rev-vdW-DF2 on r2SCAN+rVV10 geometries predicts that the reaction B-N + H2 → B-H + H-N of one molecule with one B-N bond in threefold-coordinated (sp²) amorphous BN (one scissile bond of 1.51 Å chosen for a low-energy transition state and product, 3 N around the attacked B, 3 B around the leaving N at 105° and 135° to the scissile bond) (remark: barely checked against measurements; the glass is a bond-switching model; probably about 0.2 eV too low, to judge by coupled cluster on molecules) has an energy of the activated complex relative to the free gas and the bare glass of 1.04 eV and a ΔE‡ relative to the molecule's lowest minimum beside the bond of 0.91 eV. TASK predicts that a near-interfacial O vacancy in the Al2O3/In0.5Ga0.5As(001) heterostructure (As-terminated substrate) (depth 1.8 Å into a-Al2O3 above interface 1, the upper In0.5Ga0.5As(001) face with As termination, bonded to 4 Al) (remark: one site in one model; the carrier is trapped on other atoms nearby; the same calculation in HSE06 missed its lab check) has a spacing of the (q/q−1) and (q+1/q) charge transition levels, U_eff = ε(q/q−1) − ε(q+1/q), at q = 0 of 1.46 eV. r2SCAN predicts that (0001) cleavage through a layer of substitutional Cd on Ru sites in ruthenium (space group #194) (Cd coverage 3.95 atoms nm⁻² or 1 per 4 primitive 1×1 cells, no net cell charge, cleavage through a 2.13 Å interlayer gap) (remark: r2SCAN probably overstates the clean faces' magnetism) has a maximum atomic moment m_max in the large-separation limit of rigid cleavage of 0.54 Bohr magnetons. LAK on r2SCAN geometries gives a Zn atom (bonded to 4 O at 1.90 to 2.14 Å) in amorphous In-Zn mixed oxide with a molar In-to-Zn ratio of 1:3 (quenched, defect-free, sample ID 5) (remark: such values missed their lab check; a learned potential made the glass) a ⁶⁷Zn quadrupolar coupling constant C_Q of 37.1 MHz. r2SCAN predicts that a Ge dopant on a Ta site in Ta4N5 (space group #87) (element-rich limits at μ_i = μ_i(pure element) or where a vacancy formation energy reaches zero, other compounds neglected) (remark: not checked against measurements) has a Ge impurity formation energy in the Ta-rich limit, referenced to bulk Ge of 4.64 eV and a Ge impurity formation energy in the N-rich limit, referenced to bulk Ge of 2.69 eV. DD-PBE0 on HSE06 geometries gives Rh on Ga's site in wurtzite GaN (space group P63mc) (charge +1, spin 1/2, about C1 symmetry, nucleus: Ga with 4 N at 1.94 to 1.99 Å, 3.24 Å from the atom with the most spin) a ⁶⁹Ga quadrupole coupling constant of 12.4 MHz and an atomic spin population (Voronoi partitioning) of 0.004 electrons. ωB97M-V/SMD//B3LYP-D4 gives the Si(NH2)2(OH)-NHSiH3 + HF reaction in water (Si–N bond breaking, silicon nitride cluster model) (etchant 1 mol dm⁻³, 1 additional explicit solvent water, associative mechanism) (remark: this method missed its lab check) a Gibbs free energy of the product complex relative to the separated reactants at 25 °C of -78.2 kJ/mol. rev-vdW-DF2 gives the cod* → cyclo[CCH2CH2CHCHCH2CH2CH]* + H* step on an Ir(100) slab (cod: 1,5-cyclooctadiene) (remark: this method missed its lab check) an activation barrier relative to the adsorbed reactant of 0.53 eV and an E_TS relative to the gas-phase reactant of -2.31 eV. r2SCAN ΔSCF on r2SCAN+rVV10 geometries predicts that a C atom (in a molecule with no bond to the surface; bonded to H, 2 C and Hf; one of 8 alike) of intact adsorbed Hf(MeCp)2Me(OMe) on (101) face of alpha-cristobalite SiO2 with 2.4 O-bound trimethylsilyl groups and 2.4 OH groups per square nanometre (coverage 0.61 × 10¹⁴ cm⁻²) (remark: not checked against measurements; one of several forms of this termination) has a core-level C 1s binding-energy shift (relative to C bonded to H, 2 C and Hf in gaseous Hf(MeCp)2Me(OMe), a mean over 8 such atoms) of -0.81 eV, an initial-state part of the C 1s shift (relative to C bonded to H, 2 C and Hf in gaseous Hf(MeCp)2Me(OMe), a mean over 8 such atoms) of -0.25 eV and a final-state (screening) part of the C 1s shift (relative to C bonded to H, 2 C and Hf in gaseous Hf(MeCp)2Me(OMe), a mean over 8 such atoms) of -0.56 eV. r2SCAN predicts that the Ge_2O≡Ge• dangling bond with added SH, near the HfO2/Ge(001) interface (0.3 Å from the bottom HfO2/Ge(001) interface (interface 2), on the Ge side) (remark: one site in one model; the site was built around H, so may be tight; a lower structure may be missing; not checked against measurements) has a binding energy of SH at the defect relative to a free SH radical (positive if bound), same charge +1 before and after of 1.42 eV. DD-PBE0 on HSE06 geometries gives a vacancy on the O sublattice adjacent to an Al dopant on a Zr site in monoclinic zirconia (space group #14) (charge 0, spin 1/2, on the O site with 3 Zr at a mean 2.09 Å, about C1 symmetry, nucleus: Zr with 6 O at 2.04 to 2.26 Å, with the most spin) an atomic spin population (Voronoi partitioning) of 0.349 electrons. RPBE predicts that an ordered alloy formed by replacing 1 out of every 16 Mo atoms with Ca in molybdenum (space group #229) (Mo15Ca cell in Pm-3m, no net charge, uniaxial-stress tension in [100], other stress components zero) has a Cauchy stress at 13.8% tensile strain of 21.7 GPa and a Cauchy stress at 15% tensile strain of 21.1 GPa. optB88-vdW//rev-vdW-DF2 predicts that decomposition of SiH3Cl* to SiH2Cl* + H* on Ni/Si-terminated NiSi(111) preloaded with 1.9 (Cp)/nm² (surface cell area 1.54 nm²) (remark: the same calculation in rev-vdW-DF2 missed its lab check on clean surfaces' barriers; the surface itself rearranges; it binds differently on the clean surface; the clean surface's cell may differ in width; the clean surface's value is doubtful) has a transition-state energy relative to that on the clean surface, both referenced to the gas phase of 0.00 eV. r2SCAN gives intergranular diffusion of B in fcc Rh along the (321)[-111] symmetric tilt CSL boundary (Σ7) (remark: this method missed its lab check) an activation energy for diffusion along [-111] (including any defect formation energy) of 1.10 eV, an activation energy for diffusion along [1-45] (including any defect formation energy) of 1.69 eV, an activation energy in the easiest direction minus the bulk value of -1.07 eV and a minimum Q_gb plus segregation energy, relative to lattice diffusion of -2.13 eV. DD-RSH-CAM gives a Mo dopant on a Mg site in Mg3CdTe4 (space group #215) (chemically ordered alloy) a nearest-neighbor Mo-Te distance (charge state +2) of 2.62 Å, a displacement of Mo from the lattice site in charge state +2 of 0.01 Å, a nearest-neighbor Mo-Te distance (charge state +1) of 2.71 Å, a displacement of Mo from the lattice site in charge state +1 of 0.13 Å, a nearest-neighbor Mo-Te distance (charge state 0) of 2.80 Å and a displacement of Mo from the lattice site in charge state 0 of 0.08 Å. r2SCAN gives an ordered alloy formed by replacing 1 out of every 8 In atoms with Be in indium phosphide (space group #216) (In7BeP8 (F-43m), uncharged cell, pure shear stress on (111) along [11-2], other stresses zero) a strain energy at 39.4% shear strain of 196.6 meV atom⁻¹. HSE06 ΔSCF on r2SCAN geometries predicts that a La dopant on an Al site adjacent to a F dopant on an O site in corundum (alumina) (charge +1, atom: O with 3 Al at 1.84 to 1.92 Å and 1 La at 2.47 Å, 2.5 Å from the defect) (remark: such values missed their lab check) has an O 1s BE shift vs. pristine crystal of -0.03 eV. LAK on r2SCAN geometries predicts that an O atom (bonded to 1 In and 2 Ga; 2.95 Å from the defect) at two interstitial H from a split H2 (charge 0; as one H on metal and a hydroxyl; the metals nearest to either H are Zn at 1.6 Å, Zn at 2.5 Å, In at 2.6 Å, In at 2.6 Å and In at 2.8 Å) in amorphous indium gallium zinc oxide with an atomic ratio of In:Ga:Zn = 1:1:2 (remark: such values missed their lab check; a learned potential made the glass) has a ¹⁷O quadrupole coupling C_Q (eQV_zz/h) of 4.19 MHz. ωB97M-V//r2SCAN+rVV10 predicts that the etch reaction LaCl3(s) + 2 PEt3(g) → LaCl3(PEt3)2(g) of bulk solid phase of LaCl3 (space group P63/m) (remark: only r2SCAN+rVV10 has a lab check's verdict) has a net reaction energy per atom removed of 1.40 eV. HSE06 ΔSCF on r2SCAN geometries predicts that the H interstitial adjacent to a Na dopant on a Sn site in romarchite (tin monoxide) (charge 0, atom: Sn with 3 O at 2.11 to 2.20 Å, 3.7 Å from the defect) (remark: such values missed their lab check, which had only other elements) has a Sn 3d BE shift vs. pristine crystal of 0.04 eV. HSE06 ΔSCF on r2SCAN+rVV10 geometries gives a Si atom (bonded to N and 3 C) of intact adsorbed SiMe3(NMe2) on fluorinated monoclinic HfO2(001), with 7.6 bridging F per nm² (coverage 0.95 per nm²) (remark: not checked against measurements; one of several forms of this termination; the surface is metastable, as it has a lower form) a Si 2p3/2 binding energy shift with respect to Si bound to one N and 3 C in gaseous (dimethylamino)trimethylsilane of 0.51 eV. ωB97M-V/SMD//B3LYP-D4 gives the aqueous cleavage of the Si-O bond of Si(OH)2-O in the ring Si(OH)2O(SiH2O)4 (a cluster model of SiO2) by HF2⁻ with NH4⁺ (1 M pre-complexed etchant, +3 explicit H2O, associative route) (remark: this method missed its lab check; in ωB97M-V/SMD it lies below a neighboring minimum, so is no barrier from that side) a ΔG‡(TS2, H transfer) measured from the separated reactants at 25 °C of 28.9 kJ/mol. BEEF-vdW on rev-vdW-DF2 geometries gives an ordered monolayer of the carboxylic acid C5H10O2 (R-COOH → RCOO* + H*, R = butyl, H* on a surface anion) on bare tetragonal SrTiO3(001), SrO-ended (packing density 4.95 molecules/nm², 3 per supercell) (remark: not checked against measurements) a monolayer formation energy per molecule from the uncoated substrate and the vapor (negative values favorable) of -2.00 eV. harmonic transition-state theory on rev-vdW-DF2 predicts that the reaction Ti(CH3)2Cp2* → Ti(CH3)2(Cp)* + (Cp)* on Si/Ti-terminated C54-TiSi2(131) (axes a < b < c) (remark: this method missed its lab check on barriers; only an estimate, as no saddle converged) has a log10(k_f/s⁻¹) at 200 °C of 2.5, a log10(k_f/s⁻¹) at 300 °C of 4.8, a log10(k_f/s⁻¹) at 400 °C of 6.3, a log10 k_b (s⁻¹ per site, unit coverages) at 300 °C of -14.6 and a common logarithm of the reaction probability per molecule striking the surface from the gas at 300 °C of 0.0.